First-principles data

Compound; System; Functional; net intrinsic atomic orbital charge of the outer-sphere water molecules [e]
aqueous-phase [Y(HPO4)(H2O)7]+; "dodecahedral, singlet, ligand bound by 1 phosphoryl O, protonated at phosphoryl O; ligand, in any protonation state: phosphate"; ωB97M-V/SMD//B3LYP-D4 with 12 explicit outer waters; 0.15
aqueous [Ta(C10H12N2O8)(OH)(H2O)]; "square antiprismatic, singlet, ligand bound by 2 amine N and 4 carboxyl O; ligand, in any protonation state: ethylenediaminetetraacetate"; ωB97M-V/SMD//B3LYP-D4 with 12 explicit outer waters; -0.06
aqueous [HfF5(OH)]²⁻; octahedral, singlet; ωB97M-V/SMD//B3LYP-D4 with 12 explicit outer waters; -0.44
[Au(NH3)(H2O)3]³⁺(aq); SP-4 geometry, singlet spin state; ωB97M-V/SMD//B3LYP-D4 with 12 explicit outer waters; 0.94